Calculations on tetragonal Hf2PdAu3(110) in No. 99 (9.9 Å film) with DFT (PBEsol) yield a work function of 4.61 eV.
With DFT (PBEsol), we obtain for monoclinic La8SbPTe6 in No. 12 a ρ of 6.587 g/cc, a mean NN distance of 3.120 Å, a length of lattice vector a of 29.66 Å, a b of 4.451 Å, a lattice parameter c of 7.777 Å and a lattice angle β of the conventional cell of 94.73 deg.